DFT results

AsP3 (Cm, no. 8) was studied in DFT-HSE06, where its calculated bandgap equals 0.44 eV.
Cs2Se5 (C2/m, no. 12) was studied in DFT-HSE06, where its calculated bandgap equals 1.62 eV.
CeClFI (R3m, no. 160) was studied in r²SCAN+rVV10, where its calculated bandgap equals 1.05 eV.
Within DFT-r2SCAN, In2(HPO3)3 (P63/m) is found to have a calculated bandgap of 5.45 eV.